Simulation summary

- Cl diffusion along the Σ5 (210)[001] symmetric tilt grain boundary in fcc Ir: RPBE (remark: the same calculation in r2SCAN missed its lab check) segregation energy relative to the most stable site in bulk Ir (negative = favourable) -2.00 eV